Crystal; Space group; Case; Functional; Remark; Result
wurtzite AlN; P63mc; substitutional Ir on the Al site, charge +1, spin 1/2, about C1 symmetry, nucleus: N with 3 Al at 1.89 to 1.92 Å and 1 Ir at 1.98 Å, 1.98 Å from the atom with the most spin; r2SCAN on HSE06 geometries; in a test radical the isotropic part was over 25% off the all-electron value; "a_iso(¹⁴N) 4.49 MHz; ¹⁴N anisotropic hyperfine constant b (A∥ = a + 2b) 4.57 MHz"
α-GaN; -; defect pair of substitutional Li on the Ga site and substitutional Ge on the Ga site, charge +1, spin 1, about C1 symmetry, nucleus: N with 3 Ga at 1.94 to 1.95 Å and 1 Li at 2.33 Å, with the most spin; HSE; -; "a_iso(¹⁴N) 13.5 MHz; ¹⁴N anisotropic hyperfine constant b (A∥ = a + 2b) 17.7 MHz; quadrupolar coupling constant CQ for nitrogen-14 4.34 MHz; quadrupole asymmetry parameter 0.03; spin-up minus spin-down electron count in the atom's Voronoi cell 0.769 electrons; s-projected spin magnetization within the atom's PAW sphere 0.020 electrons"
h-BN; P63/mmc; defect pair of H in an interstitial position and a N-on-B antisite defect, at the measured lattice, charge -2, spin 1/2, about C1 symmetry, nucleus: N with 3 B at 1.43 to 1.47 Å, 3.06 Å from the atom with the most spin; PBEsol on HSE06 geometries; -; "a_iso(¹⁴N) 5.20 MHz; ¹⁴N anisotropic hyperfine constant b (A∥ = a + 2b) 0.92 MHz; spin-up minus spin-down electron count in the atom's Voronoi cell 0.013 electrons"